Computed values

When the reaction O-[C3H9Si]* + Ta(NMe2)5 → O-Ta(NMe2)4* + [C3H9Si]NMe2 (Ta(NMe2)5 = pentakis(dimethylamido)tantalum) at a full inhibitor layer of (dimethylamino)trimethylsilane (bound by SiMe3(NMe2) + H* → SiC3H9* + C2H7N; 2.8 per nm²), less one molecule per cell, on amorphous SiO2 with 4.1 OH per 100 Å² of surface (1.45 nm² cell, gas at 10 Pa) is calculated with transition-state theory on rev-vdW-DF2//r2SCAN+rVV10 (remark: not checked against measurements; a higher saddle may lie on the way; one patch of a glass that a learned potential made; the slab has a lower form; with estimated vibrations), the log10(net TOF / s⁻¹) at 150 °C, without competing reactions is -35.2, the log10(net TOF / s⁻¹) at 250 °C, without competing reactions is -29.4 and the log10(net TOF / s⁻¹) at 350 °C, without competing reactions is -25.4.
We ran DFT (r2SCAN) on an O atom (bonded to 1 In, 1 Ga and 1 Zn; to 2 In, 1 Ga and 1 Zn without the defect; 3.28 Å from the defect) at an O vacancy holding one H (charge -1; as H on metal; the missing O was bonded to 3 In; nearest metals In at 2.0 Å, In at 2.6 Å, In at 2.9 Å, Zn at 3.1 Å and In at 3.6 Å) in amorphous InGaZnO4 of low density (4.75 g/cm³) (remark: not checked against measurements; a learned potential made the glass; metals trap two of the electrons, and in HSE06 such forms are almost never as stable as charge +1; without the cell's charged background, about 0.2 eV higher per unit of positive charge; with the core hole its sign may differ) and found that its initial-state chemical shift of the O 1s binding energy from its mean in the defect-free film is 0.66 eV and its initial-state ΔBE(O 1s) vs. the same atom without the defect is 0.10 eV.